Computed values

Crystal; Symmetry; Case; Theory; Remark; Engineering shear strain at the peak stress [%]
C; P6₃/mmc, No. 194; graphite-like structure, under pure shear stress on (101̄0) along [1̄21̄0]; rev-vdW-DF2; "not checked against measurements; in r2SCAN+rVV10 an instability sets in before the peak"; 31.5
CuZn; Pm3̄m, No. 221; (112)[1̄1̄1] shear loading, all other σij = 0; r2SCAN meta-GGA; "not checked against measurements; so low a stress is rough, and there may be a later peak"; 5.7
VN; Fm-3m; in shear on (111) along [11-2], other stresses relaxed; DFT (PBEsol); "not checked against measurements; in r2SCAN the structure is unstable, or nearly so, even before it's strained; another distortion may set in much earlier; earlier instabilities weren't tested"; 49
GeTe; R3m, No. 160; polar rhombohedral structure, shear on the (0001) plane along [1̄21̄0], other stress components relaxed; DFT (PBEsol); "not checked against measurements; the functionals may not fail in the same way; the crystal gives way abruptly"; 1.92
In; I4/mmm, No. 139; bct, sheared along [11̄1] on (011), all other stress components zero; RPBE; "not checked against measurements; in r2SCAN the structure is unstable, or nearly so, even before it's strained; so low a stress is rough, and there may be a later peak; the functionals may not fail in the same way; earlier instabilities weren't tested"; 19.8
CuI; F4̄3m, No. 216; (111)[1̄1̄2] shear loading, all other σij = 0; DFT (PBEsol); not checked against measurements; 32.7